First-principles data

* Na2TiO3 (C2/m): r2SCAN energy above competing phases 17 meV/atom
* Rb2TlSn3F9 (Amm2): r2SCAN energy above competing phases 39 meV/atom